Simulation summary

r²SCAN-D4 run on K at the Al site of silica chabazite containing 2 Ge finished: host–guest binding energy for N2 = 27.3 kJ mol⁻¹, host–guest binding energy for CO2 = 45.9 kJ mol⁻¹, Df = 3.6 Å